Calculated properties

[r²SCAN+rVV10] unsupported (100) thin film of brookite-phase TiO2 with 6 cation layers, hkl for a 9.2 × 5.4 × 5.1 Å cell, ε_biax = +2%, bare (remark: not checked against measurements): avg. bond length (cation layer no. 1 from the surface, top/bottom avg.) = 1.855 Å, avg. bond length (cation layer no. 2 from the surface, top/bottom avg.) = 1.949 Å, avg. bond length (cation layer no. 3 from the surface, top/bottom avg.) = 1.954 Å
[GGA-PBEsol] polar orthorhombic HfO2 (space group Pca2_1) with 12.5% of the cations replaced by Ga and 12.5% by Ta, zero stress, one Hf24Ga4Ta4O64 SQS supercell, coherent switching, oxygen moving across the cation planes, Pbcm pathway (remark: not checked against measurements): transition-state energy for polarization switching, relative to the initial polar state = 146.7 meV per formula unit, energy of the switched state referenced to the as-built state, dopants staying on the same sites = 2.4 meV per formula unit, spontaneous polarization P_s (half the switched charge along c) = 78.1 μC/cm2
[rev-vdW-DF2//r²SCAN+rVV10] AlCl3 adsorbed on fluorinated wurtzite ZnO(0001), with 5.6 bridging F per nm², coverage 0.92 per nm², reacted: split into AlCl2 (on F and Zn) and Cl (on Zn), 1 Al-Cl bond opened (remark: not checked against measurements; the slab has an unscreened polarization field; counts from the monomer, though the vapour can be largely dimers; other products may be lower): reactive chemisorption energy, gas-phase reference (negative = exothermic) = -3.73 eV
[ωB97X-D3(BJ)] the transition state of the gas-phase abstraction ScBr3 + H → ScBr2 + HBr, doublet path: r_Sc–Br (breaking bond) = 2.74 Å, Mayer bond index of the breaking Sc···Br bond = 0.40, length of the developing hydrogen–bromine bond = 1.44 Å, forming-bond H-Br Mayer BO = 0.89
[r²SCAN+rVV10] HfCp(NMe2)3 adsorbed on bare MgO(100), coverage 0.71 per nm², intact: shortest interfacial N-Mg bond, adsorbate N to substrate Mg = 2.57 Å, largest change in Hf-N bond length on adsorption = 0.081 Å, largest change in Hf-C bond length on adsorption = 0.028 Å, largest change in C-N bond length on adsorption = 0.019 Å
[r²SCAN ΔSCF] TiN(111)/a-HfO2/TiN(111) stack with 5.2 extra O atoms per nm², mean line of the regular N atoms inside the electrode in a stack (remark: one small model of the interface; the stack has a lower, rebuilt form): binding energy of the nitrogen 1s core level from the Fermi energy, calibrated using one experimental line = 397.06 eV
[scalar-relativistic r²SCAN] bromine–mercury neutral-atom pair in isolation, energetically lowest electronic state obtained: energy of the HOMO with the atoms 2.4 Å apart = -6.28 eV
[HSE] Si(001)/SiO2 interface, Si dangling bond (backed by three Si, a model of the Pb1 centre) with added F near the interface, at a depth of 0.7 Å in the Si from interface 2 (remark: one site in one model; the site was built around H, so may be tight; a lower structure may be missing; not checked against measurements): defect binding energy (positive if binding is favorable) relative to F_i placed 7.0 Å inside the Si, with the Fermi energy at the VBM of Si = 2.46 eV, E_bind w.r.t. interstitial F lying 7.0 Å into the Si (mid-gap Fermi energy in Si, positive for exothermic binding) = 3.02 eV, BE vs. interstitial F at depth 7.0 Å in Si (E_F at Si CB edge, positive = bound) = 2.84 eV